α-cristobalite SiO2(101) slab bearing 4.9 single silanols (≡Si-OH) per square nanometer of surface, band of the symmetric C-H stretch of CH3 bonded to O (2 modes per cell) at the reacting site after the step O-H* + SiPh(OMe)3 → O-SiPh(OMe)2* + MeOH, 1.6 nm² surface cell by r2SCAN+rVV10 (remark: such values missed their lab check in r2SCAN+rVV10; the product may have lower forms) -> harmonic wavenumber (intensity-weighted mean) 3017 cm-1, anharmonic wavenumber (Morse estimate) 2888 cm-1, harmonic wavenumber with D in place of H 2160 cm-1
H/Si(001)-(2×1) (fully covered apart from the reacting sites), band of the antisymmetric deformation of GeH3 bonded to Ge (2 modes per cell) at the reacting site before the step GeH3* → GeH* + H2(g) (at the two atoms of one dimer (Ge-GeH3 and Ge-H)), 2.4 nm² surface cell by rev-vdW-DF2 -> harmonic wavenumber (intensity-weighted mean) 846 cm-1
alpha-Al2O3, complex of substitutional carbon on the aluminum site and a missing oxygen atom, charge +3, C1 symmetry, local vibrational mode: the highest of 3 by PBEsol at r2SCAN's lattice (remark: its lab check passed, but had no case like this) -> harmonic wavenumber 1475 cm-1
o-HfO2 in Pca21, orthorhombic, hydrogen interstitial, charge -1, C1 symmetry, local vibrational mode: the 3rd highest of 3 by HSE06 at r2SCAN's lattice -> harmonic wavenumber (96-site cell, one k-point) 1132 cm-1